Computed values

## amorphous Al2O3 capacitor with W(110) electrodes and 6.2 excess O atoms per nm², W atom (bonded to 1 O at 2.06 Å and 10 W at 2.69 to 3.25 Å; bonded to the added O; 4.4 Å into the electrode from the electrode's other outer plane) at interstitial O (3.3 Å into the electrode from the electrode's outer plane) in a stack
PBEsol ΔSCF on r²SCAN geometries results
remark: atoms' shifts narrowly missed their lab check; one small model of the interface; the stack has a lower, rebuilt form
ΔEB(W 4f) relative to the same atom in the defect-free system: 0.19 eV
W 4f initial-state shift referenced to the same atom without the defect: 0.26 eV
final-state relaxation contribution to the W 4f BE shift vs. the same atom with no defect: -0.07 eV